crystal & case & theory & remark & min E_seg vs. substitutional solute in bulk CoSi2 (E_seg < 0: segregation favored) [eV] \\
\hline
Sb substituting for Si at the Σ3 (112)[1-10] symmetric tilt grain boundary in fluorite CoSi2 & one solute atom per 1.04 nm² & PBEsol & not checked against measurements & -0.73 \\